Computed values

Within PBEsol, a single Zn adatom on Mo(211) (remark: the same calculation in r2SCAN+rVV10 missed its lab check on metal adatoms) is found to have an adsorption energy from the free atom (negative if bound) of -2.277 eV.
Within RPBE, a single Hf adatom on Re(0001) (remark: the same calculation in r2SCAN+rVV10 missed its lab check on metal adatoms) is found to have an adsorption energy from the free atom (negative if bound) of -5.960 eV.
Within RPBE, a Sb adatom on W(211) (remark: not checked against measurements) is found to have an adsorption energy from the free atom (negative if bound) of -4.506 eV.
a Sb monomer on bare GaN(10-10) was studied in PBEsol (remark: not checked against measurements), where its adsorption energy from the free atom (negative if bound) equals -2.424 eV.